Simulation summary

| compound | functional | remark | migration energy of the Al–vacancy pair on Cu sites along [-130] [eV] | Al interstitial(cy) migration barrier along [310] [eV] | Al interstitial(cy) migration barrier along [-130] [eV] |
|---|---|---|---|---|---|
| Al diffusion along the Σ5 (001) twist grain boundary in fcc Cu | r²SCAN | this method missed its lab check; may depend on the cell's width | 0.35 | 0.52 | 0.52 |